Within rev-vdW-DF2 with HSE06 band edges, Ca on Sb's site in BiSbTe3 (space group P2/m) (an ordered alloy, with the pure elements as reservoirs) (remark: an unsure finite-size correction; not checked against measurements) is found to have a formation energy with Fermi level in mid gap of -2.83 eV and a most stable charge with Fermi level in mid gap of -1 e.

The complex formed by a B-on-Si substitution and O on the N site in sinoite (disilicon dinitride oxide) (charge -1, spin 1/2, about C1 symmetry, nucleus: O with 2 Si at 1.60 to 1.64 Å, 2.92 Å from the atom with the most spin) was studied in PBEsol on HSE06 geometries (remark: this charge is never the stable one), where its isotropic ¹⁷O hyperfine coupling a equals -52.4 MHz, its axial ¹⁷O hyperfine coupling b (A∥ = a + 2b) equals -8.02 MHz, its quadrupole coupling eQVzz/h of ¹⁷O equals -4.83 MHz and its net spin on the atom (in its Voronoi cell) equals 0.075 electrons.

The complex formed by a C-on-Al substitution and a Mg-on-Al substitution in sapphire (alumina) (charge +3, C1 symmetry, local vibrational mode: the highest of 3, mainly a stretch of O-C) was studied in DFT (r2SCAN) (remark: the ground state's spin is unsure), where its share of the mode's kinetic energy (on the defect's C) equals 0.73, its share of the mode's kinetic energy (on an O 1.28 Å from the defect's C) equals 0.20, its share of the mode's kinetic energy (on an O 1.30 Å from the defect's C) equals 0.04 and its angle of the motion from the c axis (for the defect's C) equals 86 degrees.

the dissociation of adsorbed C2H5 into adsorbed CH3CH and H on the Al/Ru-terminated RuAl(110) surface was studied in optB88-vdW//rev-vdW-DF2 (remark: the same calculation in rev-vdW-DF2 missed its lab check), where its activation barrier from the adsorbed reactant equals 0.25 eV.

The recoil ejection of H from the surface of Si(110) with one H on every top Si atom and 4.8 per nm² of further H added (PKA: outermost H with 1 H–Si bond to the surface, E_PKA = 4.049 eV, direction: outward normal, cell: 1.25 nm², temperature: 0 K, one trajectory) was studied in r²SCAN molecular dynamics, where its rise of the H (at 2.03 fs) equals 0.53 Å, its rise of the H (at 4.65 fs) equals 1.05 Å, its rise of the H (at 8.5 fs) equals 1.56 Å and its rise of the H (at 13.92 fs) equals 2.05 Å.

outward B diffusion at the Mo/Si-terminated (110) facet of tetragonal MoSi2 (1.9 B/nm², subsurface (≤ 2.15 Å deep) → surface, most stable site of each) was studied in BEEF-vdW + harmonic transition-state theory on rescaled rev-vdW-DF2 geometries and vibrations (remark: not checked against measurements; metastable, as a structure with a displaced host atom lies lower; the highest saddle may be that of a move along the surface; the saddle leads to a state with a displaced host atom), where its log10 of the rate constant in s⁻¹ (200 °C) equals 11.1, its log10 of the rate constant in s⁻¹ (300 °C) equals 11.5 and its log10 of the rate constant in s⁻¹ (400 °C) equals 11.7.

the reaction 2 NiCp2(g) + 13/4 [AlH(CH3)2]2(g) → Ni2Al3(s) + 7/2 Al(CH3)3(g) + 4 CpH(g) + 5/2 CH4(g) was studied in optB88-vdW//rev-vdW-DF2 (remark: this method missed its lab check, putting depositions too far uphill), where its electronic reaction energy equals -4.06 eV, its reaction free energy with each gas at 1 bar (200 °C) equals -6.88 eV, its reaction free energy with each gas at 1 bar (300 °C) equals -7.51 eV and its reaction free energy with each gas at 1 bar (400 °C) equals -8.12 eV.

Within hybrid DFT (HSE06), N on O's site next to N on O's site in hexagonal La2O3 (space group P-3m1) (charge +2, spin 1, on the O site with 6 La at a mean 2.73 Å and the O site with 4 La at a mean 2.39 Å, about Cs symmetry, nucleus: La with 6 O at 2.31 to 2.86 Å and 1 N at 2.70 Å, 2.7 Å from the atom with the most spin, mean of 2 alike) (remark: the isotropic part lacks core polarization) is found to have a principal ¹³⁹La hyperfine value (smallest in size) of 25.7 MHz, a principal ¹³⁹La hyperfine value (middle in size) of 28.2 MHz and a principal ¹³⁹La hyperfine value (largest in size) of 48.2 MHz.

A Hf atom (bonded to 8 O at 2.04 to 2.66 Å; 4.7 Å from the defect's centre; 0.7 Å into the orthorhombic Hf0.5Zr0.5O2 from the interface) at an O vacancy with added H (charge +3; 1.4 Å into the amorphous SiO2 from the interface) in a stack of layer of (100)-oriented o-Hf0.5Zr0.5O2 with an amorphous SiO2 underlayer was studied in HSE06 ΔSCF (remark: atoms' shifts narrowly missed their lab check; one small model of the interface; the alloy is an ordered stand-in; includes a wider rearrangement of the stack; atoms move off their sites; the passivant doesn't stay bonded at the defect; the frozen core made Hf's shifts 21% too large in test molecules), where its core-level Hf 4f binding-energy shift (relative to the same atom without the defect) equals 1.15 eV.

CH3CH on η2-CuAl(001), Al/Cu termination, axes chosen so that b < c < a was studied in RPBE//rev-vdW-DF2 (remark: the same calculation in rev-vdW-DF2 missed its lab check), where its formation energy (against CH4(g) and H2(g)) equals 1.97 eV.

Within DFT (r2SCAN), an H atom (of a hydroxyl; nearest O at 0.970 and 2.46 Å; its O has Zn at 2.01 Å (which has 4 O), In at 2.27 Å (5 O), In at 2.62 Å (7 O)) at interstitial H (charge +1; as a hydroxyl; nearest metals Zn at 2.4 Å, In at 2.7 Å, In at 2.8 Å, Zn at 2.9 Å and Ga at 3.2 Å) in a-InGaZnO (In:Ga:Zn = 1:4:1) (remark: such values missed their lab check, which had only other elements; a learned potential made the glass) is found to have a quadrupole coupling C_Q of ²H of 0.293 MHz and a field-gradient asymmetry η of 0.02.

the product complex of the gas-phase reaction Ru(cyclo[CHCHCHCHN])(EtCp) + Si(OH)3(Si(OH)3) → Ru(Si(OH)3)(EtCp) + Si(OH)3(cyclo[NCHCHCHCH]) (singlet; second reactant: a molecular model of an oxygen vacancy, which is an Si-Si bond; surface modeled: silica) was studied in ωB97X-D3(BJ), where its entropy at 298 K and 1 bar relative to the separated reactants equals -223.0 J/(mol K) and its total Hirshfeld charge on the first reactant's atoms equals 0.13 e.